First-principles data

Ba4MgZn [P4/mmm] was studied in r2SCAN, where its field gradient Vzz (Mg) equals 0.15 ×10²¹ V/m², its quadrupole coupling size (Mg) equals 0.705 MHz, its highest NQR line (Mg) equals 0.211 MHz, its field gradient Vzz (Zn) equals 1.21 ×10²¹ V/m², its quadrupole coupling size (Zn) equals 3.56 MHz and its highest NQR line (Zn) equals 1.07 MHz.

Within r2SCAN, Zn6Au2Pd [C2/m] is found to have a field gradient Vzz (Au) of -9.51 ×10²¹ V/m² and a field gradient's asymmetry (Au) of 0.33.

Within r2SCAN, GaAu6AgBa2 [R-3m] is found to have a field gradient Vzz (Au) of -25.7 ×10²¹ V/m², a field gradient's asymmetry (Au) of 0.30, a quadrupole coupling size (Au) of 340 MHz and a highest NQR line (Au) of 172 MHz.

Ag2HgGeTe2S2 [Fmm2] was studied in r²SCAN+rVV10, where its field gradient Vzz (Hg) equals -23.5 ×10²¹ V/m², its field gradient's asymmetry (Hg) equals 0.54, its quadrupole coupling size (Hg) equals 220 MHz and its highest NQR line (Hg) equals 115 MHz.

AuCs6H5 [C2/m] was studied in r²SCAN+rVV10, where its field gradient Vzz (Au) equals -0.66 ×10²¹ V/m², its field gradient's asymmetry (Au) equals 0.66, its quadrupole coupling size (Au) equals 8.70 MHz and its highest NQR line (Au) equals 4.65 MHz.

Au2PdRhSr8 [P2/m] was studied in r2SCAN, where its field gradient Vzz (Au) equals -3.68 ×10²¹ V/m², its field gradient's asymmetry (Au) equals 0.05, its quadrupole coupling size (Au) equals 48.7 MHz and its highest NQR line (Au) equals 24.3 MHz.

Within r2SCAN, Au3Ir2Ti3 [P-62m] is found to have a field gradient Vzz (Ir) of 3.91 ×10²¹ V/m² and a field gradient's asymmetry (Ir) of 0.00.

Within r2SCAN, OsBaK2O5 [Immm] is found to have a field gradient Vzz (Os) of -1.58 ×10²¹ V/m², a field gradient's asymmetry (Os) of 0.59, a quadrupole coupling size (Os) of 32.8 MHz and a highest NQR line (Os) of 17.3 MHz.

AuPdRhPu [Pmmm] was studied in r2SCAN, where its field gradient Vzz (Au) equals -15.4 ×10²¹ V/m², its field gradient's asymmetry (Au) equals 0.00, its quadrupole coupling size (Au) equals 204 MHz and its highest NQR line (Au) equals 102 MHz.

PdAg4Au [C2/m] was studied in r2SCAN, where its field gradient Vzz (Au) equals -8.44 ×10²¹ V/m² and its field gradient's asymmetry (Au) equals 0.19.

Pt3Ir [R-3m] was studied in r2SCAN, where its field gradient Vzz (Ir) equals 1.73 ×10²¹ V/m², its field gradient's asymmetry (Ir) equals 0.00, its quadrupole coupling size (Ir) equals 34.0 MHz and its highest NQR line (Ir) equals 17.0 MHz.

Within r2SCAN, AuRh3Ge4 [Pm] is found to have a field gradient Vzz (Au) of 15.0 ×10²¹ V/m², a field gradient's asymmetry (Au) of 0.61, a quadrupole coupling size (Au) of 199 MHz and a highest NQR line (Au) of 105 MHz.